DFT results

According to r2SCAN meta-GGA, YInN2 (space group R-3m, No. 166) has a shear modulus G of 89 GPa and an elastic modulus of 229 GPa.

At the r2SCAN meta-GGA level, Ag9Zn2Si2 (space group I-43m, No. 217) shows a shear modulus G of 30 GPa and an elastic modulus of 82 GPa.

At the r2SCAN meta-GGA level, NbGaSi (space group Fdd2, No. 43) shows a shear modulus G of 108 GPa and an elastic modulus of 264 GPa.

At the r²SCAN+rVV10 level, Cd2Ni3O8 (space group C2/m, No. 12) shows a shear modulus G of 60 GPa and an elastic modulus of 161 GPa.

At the r2SCAN meta-GGA level, Heusler MgNi2Sn shows a shear modulus G of 55 GPa and an elastic modulus of 145 GPa.

According to GGA-PBEsol, Cu2GeO3 (space group Cmc21) has a shear modulus G of 12 GPa and an elastic modulus of 34 GPa.

According to r2SCAN meta-GGA, NaCa3Nb4N8 (space group R-3m, No. 166) has a shear modulus G of 142 GPa and an elastic modulus of 343 GPa.

According to r²SCAN+rVV10, GaAl(H2S)BrCl5·H2O (space group P21, No. 4) has a shear modulus G of 4 GPa and an elastic modulus of 11 GPa.

According to r2SCAN meta-GGA, BaAu12 (space group Fm-3c) has a shear modulus G of 22 GPa and an elastic modulus of 62 GPa.

According to r²SCAN+rVV10, HfTaTe (space group P4/nmm) has a shear modulus G of 42 GPa and an elastic modulus of 103 GPa.

According to r2SCAN meta-GGA, TaW2 (space group I4/mmm, No. 139) has a shear modulus G of 128 GPa and an elastic modulus of 334 GPa.

At the r²SCAN+rVV10 level, InSb2Se2S2Cl (space group C2/m, No. 12) shows a shear modulus G of 20 GPa and an elastic modulus of 50 GPa.

At the r²SCAN+rVV10 level, Cu2Hg2Cd2In2SnS9 (space group P1, No. 1) shows a shear modulus G of 18 GPa and an elastic modulus of 49 GPa.

According to r²SCAN+rVV10, ZnGaAl2 (space group R3m) has a shear modulus G of 23 GPa and an elastic modulus of 63 GPa.

According to r2SCAN meta-GGA, YZr2B6 (space group P6/mmm, No. 191) has a shear modulus G of 212 GPa and an elastic modulus of 479 GPa.

According to r2SCAN meta-GGA, Be3SiAs2Se2 (space group Pmc21, No. 26) has a shear modulus G of 59 GPa and an elastic modulus of 143 GPa.